Simulation summary

Task: estimate the HSE06-D3(BJ)//r2SCAN+rVV10 result for tetraisopropoxohafnium adsorbed on a full inhibitor layer of acetic acid (bound by AcOH + OH* → C2H3O2* + H2O; 3.4 per nm²) on amorphous SiO2 with 4.1 OH per nm² (1.45 nm² cell) (remark: not checked against measurements; one patch of a glass that a learned potential made; the slab has a lower form).
Answer: molecular adsorption energy (negative if bound) -1.44 eV